First-principles data

compound & space group & functional & K0 [GPa] \\
\hline
KGeAs & #156 & DFT-PBEsol & 34 \\
Ir2CuSn & #225 & DFT-HSE06 & 236 \\